Simulation summary

[r2SCAN+rVV10] HfCl₄ on the (0001) face of α-quartz SiO₂ with 9.7 F per nm², intact molecule, surface coverage 0.70 nm^-2: shortest interfacial Hf-F bond, adsorbate Hf to substrate F = 2.49 Å, largest change in d(Hf–Cl) from the free to the adsorbed molecule = 0.028 Å
[r2SCAN+rVV10] HfCp(NMe2)3 adsorbed on fluorinated monoclinic HfO2(-111), with 18.3 F per nm², intact molecule, surface coverage 0.76 nm^-2 (remark: the surface is metastable, as it has a lower form; a bond of the surface opens): shortest interfacial Hf-F bond, adsorbate Hf to substrate F = 2.38 Å, shortest interfacial N-Hf bond, adsorbate N to substrate Hf = 2.12 Å, largest change in d(Hf–N) from the free to the adsorbed molecule = 0.272 Å, largest change in d(Hf–C) from the free to the adsorbed molecule = -0.086 Å, largest change in d(C–N) from the free to the adsorbed molecule = 0.051 Å
[r2SCAN+rVV10] Hf(OMe)4 adsorbed on β-Si3N4(0001) with 6.0 F and 6.0 NH per nm², intact molecule, surface coverage 0.67 nm^-2 (remark: at best metastable, as a reacted form is lower in r2SCAN+rVV10): shortest interfacial Hf-F bond, adsorbate Hf to substrate F = 2.38 Å, shortest N-H···O hydrogen bond length, from surface H to acceptor O = 2.01 Å, largest change in d(Hf–O) from the free to the adsorbed molecule = 0.058 Å, largest change in d(C–O) from the free to the adsorbed molecule = 0.022 Å
[r2SCAN+rVV10] HfCl₄ on the fully Si–F terminated Si(111) surface, intact molecule, surface coverage 0.87 nm^-2 (remark: an idealized termination; at best metastable, as a reacted form is lower in r2SCAN+rVV10): shortest interfacial Hf-F bond, adsorbate Hf to substrate F = 2.96 Å, largest change in d(Hf–Cl) from the free to the adsorbed molecule = 0.008 Å